## transition state of the gas-phase ligand exchange Pt(MeCp)(CH3)3 + SiH2Cl2 → PtH(MeCp)(CH3)2 + SiHCl2CH3, singlet path
ωB97X-D3(BJ) results
interatomic distance R(Si-C) of the incipient bond: 3.02 angstrom
BO_Mayer(Si–C) of the forming bond: 0.05

## Si(111) with a monolayer of H (one on each outermost Si atom), etch step (*Si)SiBr3 + H2O(g) → *SiH + SiBr3(OH)(g) (H2O breaking the last Si-Si back bond), 1.15 nm² cell
r²SCAN+rVV10 results
ZPE correction to the activation energy from the adsorbed state: -0.06 eV
zero-point energy correction to the TS energy with respect to the isolated reactants: -0.02 eV
zero-point energy correction to the adsorption energy prior to reaction: 0.03 eV
ZPE contribution to the overall reaction energy (reactants and products both separated): -0.01 eV